At the DFT (r2SCAN) level, LuScV3O8 (lutetium scandium vanadium oxide) [Cm, monoclinic] (remark: doubtful: the cell and its end members may not have kept one structure) shows a mixing energy relative to Sc2V3O8 and Lu2V3O8 in the C2/m structure of 3.942 meV atom⁻¹.